- adsorbate-free Ir(111), surface Ir atom (bonded to 9 Ir, and to Co of the adsorbate; level with the adsorbate-free surface's top heavy atom) beside the adsorbed product of the step CoCp(CO)2 → Co(C5H5)(CO)* + CO*, coverage 0.98 × 10¹⁴ cm⁻²: r2SCAN on r2SCAN+rVV10 geometries (remark: the product may have lower forms) Ir Bader charge (ground state) -0.12 e, final-state Bader charge of Ir, including the core-hole charge -0.28 e